DFT results

crystal  case  functional  remark  (-1/-2) charge transition level above the VBM of In₀.₅Ga₀.₅As [eV]
regular As-As bond with added H and OH near the interface of Al2O3 on As-terminated In0.5Ga0.5As(001)  distance from interface 1 1.2 Å, within In₀.₅Ga₀.₅As, upper (001) face ending in As and adjoining Al₂O₃  TASK  one site in one model; a metastable level in HSE06; a lower structure may be missing; the same calculation in HSE06 missed its lab check  0.15